Calculated properties

optB88-vdW//rev-vdW-DF2 predicts that Rh(C2H4)2(acac) adsorbed on Rh(111) precovered with 6.4 CH3 per nm² (1.57 nm² cell, acac: acetylacetonate) (remark: the same calculation in rev-vdW-DF2 missed its lab check on clean surfaces; it may split as it lands; it binds differently on the clean surface) has a change in adsorption energy from the clean surface (positive if weaker) of 1.18 eV.
RPBE//rev-vdW-DF2 predicts that MoOF4 on NH-precovered Mo(110) (10.7 NH/nm²) (1.12 nm² cell) (remark: the same calculation in rev-vdW-DF2 missed its lab check on clean surfaces; it may split as it lands) has a change in adsorption energy from the clean surface (positive if weaker) of 1.30 eV.
optB88-vdW//rev-vdW-DF2 gives Ni(CO)4 on the Al/Ni-terminated (110) surface of NiAl at an initial CO coverage of 6.4 nm⁻² (0.94 nm² cell) (remark: the same calculation in rev-vdW-DF2 missed its lab check on clean surfaces; an adsorbed state may be short-lived; it binds differently on the clean surface) a change in adsorption energy from the clean surface (positive if weaker) of 1.16 eV.
rev-vdW-DF2 gives HCOOH* on Ru(0001) at an acac precoverage of 2.5 nm⁻² (1.59 nm² cell, acac: acetylacetonate) (remark: this method missed its lab check on clean surfaces; the clean surface's cell may differ in width) a change in adsorption energy from the clean surface (positive if weaker) of 0.15 eV.